First-principles data

AuRh2Ta (Pmmn) / r²SCAN / mean imaginary part of the interband dielectric function from 800 to 2500 nm: 42
Au4Sr3 (R-3) / r²SCAN / mean imaginary part of the interband dielectric function from 800 to 2500 nm: 24
Pt3Fe2Nb (P4/mmm) / r²SCAN / mean imaginary part of the interband dielectric function from 800 to 2500 nm: 50
Sn6Rh4Zr (I-42m) / r²SCAN / mean imaginary part of the interband dielectric function from 800 to 2500 nm: 24